| Compound | Symmetry | Method | Formation enthalpy [eV per atom] | experimental value |
|---|---|---|---|---|
| F3FrOV | P4bm, No. 100 | r2SCAN+rVV10 | -3.1 | - |
| CuEuSb | P6_3/mmc, No. 194 | r2SCAN | -0.8 | - |
| C5H2NBrCl4 | P1, No. 1 | r2SCAN+rVV10 | 0.0 | - |
| CdSe2Sr | R-3m, No. 166 | r2SCANh | -1.5 | - |
| KLaTe2 | Fd-3m, No. 227 | PBE | -1.5 | - |
| AsBO3 | R3, No. 146 | r2SCAN | -1.8 | - |
| FeTiO3 | P1 | r2SCAN+U | -2.5 | FeTiO3 (ilmenite, R-3): formation enthalpy -1232 kJ/mol (298 K) |
| CuMnSi2Sr2 | P4/nmm, No. 129 | r2SCAN | -0.4 | - |